Computed values

Within optB88-vdW//r²SCAN+rVV10, the reaction Hf(OiPr)4 → C12H27HfO4* + H* (by C-H scission; Hf(OiPr)4 = tetraisopropoxohafnium) at a full inhibitor layer of aniline (bound by aniline → C6H6N* + ½ H2; 2.7 per nm²) on W (110), bare (1.48 nm² periodic slab model) (remark: not checked against measurements) is found to have an ETS relative to the separated reactants of -0.06 eV, an ETS − EIS, with the adsorbed state as initial state (IS) of 1.57 eV, an ETS(inhibited) − ETS(uninhibited), each at its best site of 2.81 eV and a reaction energy to the adsorbed products, relative to the separated reactants of -0.94 eV.
The reaction O-H* + Hf(NMe2)4 → O-Hf(NMe2)3* + HNMe2 (Hf(NMe2)4 = tetrakis(dimethylamido)hafnium) at a full inhibitor layer of 3-hexyne (bound by hexyne + H* → C6H11*; 3.1 per nm²) on TiN(111) with a full monolayer of O at the next-layer N lattice sites and 1/3 ML H bonded to O (1.62 nm² periodic slab model) was studied in rev-vdW-DF2//r²SCAN+rVV10 (remark: not checked against measurements; from a constrained structure, not a true saddle), where its ETS relative to the separated reactants equals 5.41 eV and its ETS − EIS, with the adsorbed state as initial state (IS) equals 6.01 eV.
The reaction [C2H5O]* + Hf(NEtMe)4 → NEtMe* + [C2H5O]Hf(NEtMe)3 (Hf(NEtMe)4 = tetrakis(ethylmethylamido)hafnium) at a full inhibitor layer of ethanol (bound by EtOH + OH* → C2H5O* + H2O; 5.9 per nm²) on amorphous HfO2 film surface with an areal OH density of 6.7/nm² (1.19 nm² periodic slab model) was studied in HSE06-D3(BJ)//r²SCAN+rVV10 (remark: not checked against measurements; from a constrained structure, not a true saddle; one patch of a glass that a learned potential made), where its ETS relative to the separated reactants equals 2.10 eV.
Within HSE06-D3(BJ)//r²SCAN+rVV10, the reaction Zr(NMe2)4 → Zr(NMe2)3* + NMe2* (Zr(NMe2)4 = tetrakis(dimethylamido)zirconium) at a full inhibitor layer of acetylacetone (enol) (bound by Hacac + OH* → C5H7O2* + H2O; 3.0 per nm²) on hydroxylated m-ZrO2(-111) with 4.5 bridging OH/nm² (1.33 nm² periodic slab model) (remark: not checked against measurements; from a constrained structure, not a true saddle) is found to have an ETS relative to the separated reactants of 3.14 eV, an ETS − EIS, with the adsorbed state as initial state (IS) of 3.84 eV and an ETS(inhibited) − ETS(uninhibited), each at its best site of 5.09 eV.
The reaction [C4H9S]* + TiI4 → I* + [C4H9S]TiI3 at a full inhibitor layer of butanethiol (bound by BuSH → C4H9S* + ½ H2; 6.1 per nm²) on Cu (111), bare (1.48 nm² periodic slab model) was studied in optB88-vdW//r²SCAN+rVV10 (remark: not checked against measurements; a higher saddle may lie on the way; an inhibitor lifts off the surface, over an unknown barrier; includes a rearrangement of the surface; the top may be a constrained point on the way into the layer), where its ETS relative to the separated reactants equals 1.39 eV.
The reaction MoCl5 → MoCl4* + Cl* at a full inhibitor layer of phenylphosphonic acid (bound by PhPO3H2 + OH* → PC6H6O3* + H2O; 3.6 per nm²), less one molecule per cell, on amorphous Al2O3 with 7.2 OH per nm² (1.11 nm² cell) was studied in HSE06-D3(BJ)//r²SCAN+rVV10 (remark: not checked against measurements; an unconfirmed saddle; one patch of a glass that a learned potential made; the reference layer relaxed to a lower form; the slab has a lower form), where its ETS relative to the separated reactants equals 0.78 eV, its ETS − EIS, with the adsorbed state as initial state (IS) equals 2.03 eV and its ETS(inhibited) − ETS(uninhibited), each at its best site equals 2.74 eV.
The reaction [C6H6N]* + Hf(MeCp)2Me2 → Me* + [C6H6N]Hf(MeCp)2Me* (Hf(MeCp)2Me2 = dimethylbis(methylcyclopentadienyl)hafnium) at a full inhibitor layer of aniline (bound by aniline → C6H6N* + ½ H2; 1.9 per nm²) on Ru (0001), bare (1.57 nm² periodic slab model) was studied in optB88-vdW//r²SCAN+rVV10 (remark: not checked against measurements; an unconfirmed saddle), where its ETS relative to the separated reactants equals -0.58 eV and its ETS − EIS, with the adsorbed state as initial state (IS) equals 0.53 eV.
The reaction N-H* + HfCp(NMe2)3 → N-Hf(C5H5)(NMe2)2* + HNMe2 (HfCp(NMe2)3 = (cyclopentadienyl)tris(dimethylamido)hafnium) at a full inhibitor layer of octylphosphonic acid (bound by OctPO3H2 + NH2* → PC8H18O3* + NH3; 4.3 per nm²) on amorphous Si3N4 with 4.3×10¹⁴ cm⁻² NH2 and 4.3×10¹⁴ cm⁻² NH (1.16 nm² periodic slab model) was studied in r²SCAN+rVV10 (remark: not checked against measurements; from a constrained structure, not a true saddle; its edge-sharing tetrahedra may be unusually reactive; one patch of a glass that a learned potential made; other bonds change too; the slab has a lower form), where its ETS relative to the separated reactants equals 13.73 eV, its ETS − EIS, with the adsorbed state as initial state (IS) equals 14.33 eV and its ETS(inhibited) − ETS(uninhibited), each at its best site equals 14.21 eV.
Within rev-vdW-DF2//r²SCAN+rVV10, the reaction Ru(tmm)(CO)3 → C7H5O3Ru* + H* (by C-H scission; Ru(tmm)(CO)3 = tricarbonyl(trimethylenemethane)ruthenium) on Ta (110), bare (1.23 nm² periodic slab model) (remark: r2SCAN+rVV10 missed its lab check on barriers) is found to have an ETS relative to the separated reactants of -6.43 eV.
The reaction O-[C5H13O2Si]* + HfCl4 → O-HfCl3* + [C5H13O2Si]Cl at a full inhibitor layer of trimethoxy(propyl)silane (bound by Si(nPr)(OMe)3 + H* → SiC5H13O2* + CH4O; 2.0 per nm²), less one molecule per cell, on amorphous WO3 with an OH density of 4.1 nm⁻², as a model of native W oxide (1.46 nm² periodic slab model) was studied in ωB97M-V//r²SCAN+rVV10 (remark: not checked against measurements; a higher saddle may lie on the way; an unconfirmed saddle; one patch of a glass that a learned potential made), where its ETS relative to the separated reactants equals 0.80 eV and its ETS − EIS, with the adsorbed state as initial state (IS) equals 2.53 eV.
Within HSE06-D3(BJ)//r²SCAN+rVV10, the reaction O-H* + Ta(NtBu)(NMe2)3 → O-Ta(NtBu)(NMe2)2* + HNMe2 (Ta(NtBu)(NMe2)3 = (tert-butylimido)tris(dimethylamido)tantalum) at a full inhibitor layer of (dimethylamino)trimethylsilane (bound by SiMe3(NMe2) + H* → SiC3H9* + C2H7N; 2.8 per nm²) on amorphous SiO2 film surface with an areal OH density of 4.1/nm² (1.45 nm² periodic slab model) (remark: not checked against measurements; from a constrained structure, not a true saddle; one patch of a glass that a learned potential made; the slab has a lower form) is found to have an ETS relative to the separated reactants of 1.42 eV, an ETS − EIS, with the adsorbed state as initial state (IS) of 2.19 eV and an ETS(inhibited) − ETS(uninhibited), each at its best site of 2.81 eV.
Within rev-vdW-DF2//r²SCAN+rVV10, the reaction O-H* + Hf(NMe2)4 → O-Hf(NMe2)3* + HNMe2 (Hf(NMe2)4 = tetrakis(dimethylamido)hafnium) at a full inhibitor layer of (dimethylamino)trimethylsilane (bound by SiMe3(NMe2) + H* → SiC3H9* + C2H7N; 2.8 per nm²), less one molecule per cell, on hydroxylated wurtzite ZnO(0001), with 5.6 bridging OH per nm² (1.44 nm² cell) (remark: not checked against measurements; other bonds change too; the polar slab has an unscreened field) is found to have an ETS relative to the separated reactants of -0.74 eV, an ETS − EIS, with the adsorbed state as initial state (IS) of 0.53 eV, an ETS(inhibited) − ETS(uninhibited), each at its best site of 1.76 eV, a reaction energy to the adsorbed products, relative to the separated reactants of -1.10 eV and an overall energy change of reaction from isolated reactants to isolated products of -0.88 eV.
The reaction N-H* + Hf(NMe2)4 → N-Hf(NMe2)3* + HNMe2 (Hf(NMe2)4 = tetrakis(dimethylamido)hafnium) on θ-TaN(0001) with every next-layer N site taken by NH (0.89 nm² periodic slab model) was studied in RPBE//r²SCAN+rVV10 (remark: r2SCAN+rVV10 missed its lab check on barriers; crowded by its periodic images; its electronic state is in doubt), where its ETS relative to the separated reactants equals 3.40 eV.
Within HSE06-D3(BJ)//r²SCAN+rVV10, the reaction O-H* + SiMe2(NMe2)2 → O-SiMe2(NMe2)* + HNMe2 (SiMe2(NMe2)2 = bis(dimethylamino)dimethylsilane) on model of the native oxide film on cobalt, wurtzite CoO(0001) with bridging OH at a surface density of 5.7 nm⁻² (1.40 nm² periodic slab model) (remark: r2SCAN+rVV10 missed its lab check on barriers; a lower path may exist) is found to have an ETS relative to the separated reactants of 0.29 eV.
Within rev-vdW-DF2//r²SCAN+rVV10, the reaction O-H* + AlMe3 → O-AlMe2* + CH4 (AlMe3 = trimethylaluminium) on amorphous RuO2 film on Ru(0001) bearing 3.8 OH/nm² (model of the native oxide on Ru) (1.57 nm² periodic slab model) (remark: r2SCAN+rVV10 missed its lab check on barriers; a higher saddle may lie on the way; its electronic state is in doubt; one patch of a glass that a learned potential made; the reference surface relaxed to a lower form) is found to have an ETS relative to the separated reactants of -1.49 eV.
Within optB88-vdW//r²SCAN+rVV10, the reaction [C4H9S]* + HfCl4 → Cl* + [C4H9S]HfCl3 at a full inhibitor layer of butanethiol (bound by BuSH → C4H9S* + ½ H2; 5.7 per nm²) on Ir (111), bare (1.59 nm² periodic slab model) (remark: not checked against measurements; the top may be a constrained point on the way into the layer) is found to have an ETS relative to the separated reactants of 2.60 eV.
The reaction Ru(tmm)(CO)3 → C7H5O3Ru* + H* (by C-H scission; Ru(tmm)(CO)3 = tricarbonyl(trimethylenemethane)ruthenium) at a full inhibitor layer of 3-hexyne (bound by hexyne → C6H9* + ½ H2; 3.0 per nm²) on Pt (111), bare (1.67 nm² periodic slab model) was studied in rev-vdW-DF2//r²SCAN+rVV10 (remark: not checked against measurements; an unconfirmed saddle), where its ETS relative to the separated reactants equals 2.36 eV, its ETS − EIS, with the adsorbed state as initial state (IS) equals 2.90 eV and its ETS(inhibited) − ETS(uninhibited), each at its best site equals 4.68 eV.
The reaction Ru(EtCp)2 → C14H17Ru* + H* (by C-H scission; Ru(EtCp)2 = bis(ethylcyclopentadienyl)ruthenium) at a full inhibitor layer of butanethiol (bound by BuSH → C4H9S* + ½ H2; 6.5 per nm²) on clean NiAl(110) surface (0.92 nm² periodic slab model) was studied in rev-vdW-DF2//r²SCAN+rVV10 (remark: not checked against measurements; a surface atom is drawn up, over an unknown barrier; an inhibitor lifts off the surface, over an unknown barrier; from a constrained structure, not a true saddle; includes a rearrangement of the surface; its electronic state is in doubt), where its ETS relative to the separated reactants equals 2.73 eV and its ETS(inhibited) − ETS(uninhibited), each at its best site equals 2.71 eV.